DFT results

the study of adsorption in HSE06+D4 (starting from r2SCAN's structures) predicts that the (210) face of CaZn11 in I4_1/amd, tetragonal has an adsorption energy of OH by HSE06+D4 of -1.10 eV, an adsorption energy of Cl by HSE06+D4 of -1.91 eV and an adsorption energy of Cl less that of OH by HSE06+D4 of -0.81 eV.

DFT-r2SCAN gives a neutral O-site vacancy (V_O) in honeycomb Li2IrO3 (O-rich conditions) a formation energy of 3.31 eV.

DFT-r2SCAN gives Th5Pb3 in P6_3/mcm, hexagonal a bulk modulus of 74 GPa.

r2SCANh gives Mg15HgZn16S32 in I-4m2, tetragonal a magnetic moment of 0.00 μB/atom.

DFT-r2SCAN predicts that Ba2YBiO6 in R-3, rhombohedral has a formation energy of -2.67 eV/atom.

DFT-r2SCAN gives ilmenite CdSnO3 in R-3, rhombohedral a bulk modulus of 152 GPa. Measurements on CdSnO3 (phase not stated) find a bulk modulus of 185 GPa.

r2SCAN+rVV10 predicts that LiHoSe2 in R-3m, rhombohedral has a shear modulus of 30 GPa and a Young's modulus of 75 GPa.

r2SCAN+U gives Mg7CoMo16O32 in I-42m, tetragonal a bulk modulus of 159 GPa.

r2SCAN (on a learned potential's structures, which DFT didn't relax again where its forces were small, with any size correction from that potential's own relaxations) predicts that Gd3InO6 in Ia-3, cubic (ion: O, by: vacancy, directions: 1) (remark: here with no correction for the supercell's size) has a migration barrier for O by vacancies along the easiest path of 0.83 eV.

DFT-r2SCAN gives ordered Ta0.5Nb1.5Ni in Fmm2, orthorhombic a surface energy of the lowest termination of the easiest face of 2.19 J/m² and a work function of the lowest termination of the easiest face of 4.59 eV.

DFT-HSE06 predicts that a neutral W-site vacancy (V_W) in Mn3WO6 in R-3, rhombohedral (W-rich conditions) has a formation energy of 6.90 eV.

DFT-r2SCAN gives TiAlSi in Cmcm, orthorhombic a shear modulus of 99 GPa and a Young's modulus of 236 GPa.

DFT-r2SCAN predicts that YHf3N in Pm-3m, cubic has a density of 10.96 g/cm³, an energy above competing phases of 286 meV/atom, a cohesive energy of 6.15 eV/atom and a states at Fermi level of 0.95 per eV per atom.

r2SCANh predicts that Sc4ZrN4 in R-3m, rhombohedral has a density of 4.64 g/cm³ and an energy above competing phases of 57 meV/atom.

DFT-r2SCAN predicts that interstitial Fe in δ′-NbN in P63/mmc has a binding energy of one added Fe atom of -7.35 eV, a volume that one added Fe atom takes up of 16.4 Å³ and a change of the cell's net moment with one Fe atom added of 0.00 μB.

r2SCAN+rVV10 gives the (10-1) face of BiAu3(NO2)4(NO3)16 in P-1, triclinic a surface energy of 0.25 J/m2.

HSE06, as a correction to r2SCAN+rVV10 gives the (110) face of AgCdGaTe3 in I-42d, tetragonal (against: water) an ionisation energy by HSE06 of 5.45 eV and an electron affinity by HSE06 of 4.12 eV.

DFT-r2SCAN gives Ir2ZrIn in I4/mmm, tetragonal a magnetic moment of 0.00 μB/atom.

DFT-r2SCAN predicts that the (01-11) surface of TiNiAs2 in P-3m1 (slab: large) has an adsorption energy of F by r2SCAN of -1.318 eV.

r2SCAN+rVV10 predicts that the (100) face of ordered Cd0.2Zn0.8Se in I-4, tetragonal has a surface energy of 0.66 J/m2.

DFT-r2SCAN gives the (211) surface of Ta3MnPt12 in Im-3m a surface energy of 2.11 J/m2.

DFT-r2SCAN predicts that MoMn2B4 in Immm, orthorhombic has a largest atomic moment of 2.21 μB, a magnetisation of 0.83 T, a size of the spin polarisation at Fermi level of 23 % and a lead of parallel spins over the best other order of 13 meV per magnetic atom.

r2SCAN+rVV10 predicts that the (211) face of kesterite Cu2MgSnSe4 has a surface energy of 0.61 J/m2.

DFT-r2SCAN predicts that ScHf3N in Pm-3m, cubic has a magnetic moment of 0.00 μB/atom.